First-principles data

| formula | case | method | remark | result |
|---|---|---|---|---|
| bare cobalt(0001) | bis(cyclopentadienyl)ruthenium adsorbed, surface cell area 0.84 nm² | transition-state theory on rev-vdW-DF2//r2SCAN+rVV10 | this method missed its lab check on desorption; crowded by its periodic images; the adsorbed molecule has a nearly broken bond | Arrhenius activation energy of molecular desorption (250 °C) 1.29 eV; log10 of the rate constant of molecular desorption in s⁻¹ (150 °C) 0.6; log10 of the rate constant of molecular desorption in s⁻¹ (250 °C) 3.6; log10 of the rate constant of molecular desorption in s⁻¹ (350 °C) 5.6; log10 of the rate constant of molecular desorption in s⁻¹ (450 °C) 7.0 |
| bare tungsten(110) | MoCl5 adsorbed on a full inhibitor layer of FC6H4NH2 (bound by FC6H4NH2 → C6H5NF* + ½ H2; 2.7 per nm²), less one molecule per cell,, surface cell area 1.48 nm² | transition-state theory on rev-vdW-DF2//r2SCAN+rVV10 | not checked against measurements; with estimated vibrations | Arrhenius activation energy of molecular desorption (400 °C) 4.57 eV; log10 of the rate constant of molecular desorption in s⁻¹ (250 °C) -25.3; log10 of the rate constant of molecular desorption in s⁻¹ (400 °C) -15.5; log10 of the rate constant of molecular desorption in s⁻¹ (550 °C) -9.3 |
| bare TiN(100) | RuO4 adsorbed on a full inhibitor layer of 1-hexyne (bound by BuCCH → C6H9* + ½ H2; 5.6 per nm²), 1.78 nm² cell | transition-state theory on optB88-vdW//r2SCAN+rVV10 | not checked against measurements; it binds more strongly between the inhibitors; its electronic state is in doubt; the adsorbed precursor is ionized, so this holds only at about one per cell; with estimated vibrations | Arrhenius activation energy of molecular desorption (250 °C) 0.73 eV; log10 of the rate constant of molecular desorption in s⁻¹ (150 °C) 6.7; log10 of the rate constant of molecular desorption in s⁻¹ (250 °C) 8.3; log10 of the rate constant of molecular desorption in s⁻¹ (350 °C) 9.5 |
| amorphous SiO2 with 4.1 OH/nm² | Mo(CO)6 adsorbed on a full inhibitor layer of (dimethylamino)dimethyl(octyl)silane (bound by SiMe2(nOct)(NMe2) + H* → SiC10H23* + C2H7N; 2.8 per nm²), surface cell area 1.45 nm² | transition-state theory on HSE06-D3(BJ)//r2SCAN+rVV10 | not checked against measurements; one patch of a glass that a learned potential made; the slab has a lower form; with estimated vibrations | Arrhenius activation energy of molecular desorption (250 °C) 0.68 eV; log10 of the rate constant of molecular desorption in s⁻¹ (150 °C) 8.3; log10 of the rate constant of molecular desorption in s⁻¹ (250 °C) 9.9; log10 of the rate constant of molecular desorption in s⁻¹ (350 °C) 10.9 |
| amorphous HfO2 with 6.7 OH/nm² | (cyclopentadienyl)trimethoxohafnium adsorbed on a full inhibitor layer of butanethiol (bound by BuSH + OH* → C4H9S* + H2O; 3.3 per nm²), less one molecule per cell,, surface cell area 1.19 nm² | transition-state theory on optB88-vdW//r2SCAN+rVV10 | not checked against measurements; one patch of a glass that a learned potential made; with estimated vibrations | Arrhenius activation energy of molecular desorption (250 °C) 1.61 eV; log10 of the rate constant of molecular desorption in s⁻¹ (150 °C) 2.7; log10 of the rate constant of molecular desorption in s⁻¹ (250 °C) 6.3; log10 of the rate constant of molecular desorption in s⁻¹ (350 °C) 8.8 |
| model native oxide of Mo: a-MoO3, 4.1 OH nm⁻² | bis(ethylcyclopentadienyl)ruthenium adsorbed on a full inhibitor layer of ethanol (bound by EtOH + OH* → C2H5O* + H2O; 3.4 per nm²), surface cell area 1.46 nm² | transition-state theory on HSE06-D3(BJ)//r2SCAN+rVV10 | not checked against measurements; its electronic state is in doubt; one patch of a glass that a learned potential made; with estimated vibrations | Arrhenius activation energy of molecular desorption (250 °C) 0.85 eV; log10 of the rate constant of molecular desorption in s⁻¹ (150 °C) 8.0; log10 of the rate constant of molecular desorption in s⁻¹ (250 °C) 10.0; log10 of the rate constant of molecular desorption in s⁻¹ (350 °C) 11.3 |
| bare Cu(111) | bis(ethylcyclopentadienyl)ruthenium adsorbed on a full inhibitor layer of 1-hexene (bound by BuCHCH2 → C6H11* + ½ H2; 2.7 per nm²), 1.48 nm² cell | transition-state theory on rev-vdW-DF2//r2SCAN+rVV10 | not checked against measurements; with estimated vibrations | Arrhenius activation energy of molecular desorption (250 °C) 0.66 eV; log10 of the rate constant of molecular desorption in s⁻¹ (150 °C) 10.4; log10 of the rate constant of molecular desorption in s⁻¹ (250 °C) 11.9; log10 of the rate constant of molecular desorption in s⁻¹ (350 °C) 12.9 |
| bare Ru(0001) | tetrakis(dimethylamido)hafnium adsorbed on a full inhibitor layer of 1,2-ethanedithiol (bound by ethanedithiol → C2H5S2* + ½ H2; 3.2 per nm²), less one molecule per cell,, 1.57 nm² cell | transition-state theory on optB88-vdW//r2SCAN+rVV10 | not checked against measurements; with estimated vibrations | Arrhenius activation energy of molecular desorption (250 °C) 1.17 eV; log10 of the rate constant of molecular desorption in s⁻¹ (150 °C) 5.2; log10 of the rate constant of molecular desorption in s⁻¹ (250 °C) 7.9; log10 of the rate constant of molecular desorption in s⁻¹ (350 °C) 9.6 |
| a-Si3N4 surface bearing 4.3 NH2 groups and 4.3 NH groups per nm² | bis(ethylcyclopentadienyl)ruthenium adsorbed on a full inhibitor layer of phenol (bound by phenol → C6H5O* + H*; 1.7 per nm²), less one molecule per cell,, surface cell area 1.16 nm² | transition-state theory on r2SCAN+rVV10 | not checked against measurements; one patch of a glass that a learned potential made; the slab has a lower form; with estimated vibrations | Arrhenius activation energy of molecular desorption (250 °C) 1.09 eV; log10 of the prefactor of molecular desorption in s⁻¹ (250 °C) 18.2; log10 of the rate constant of molecular desorption in s⁻¹ (150 °C) 5.3; log10 of the rate constant of molecular desorption in s⁻¹ (250 °C) 7.8; log10 of the rate constant of molecular desorption in s⁻¹ (350 °C) 9.4 |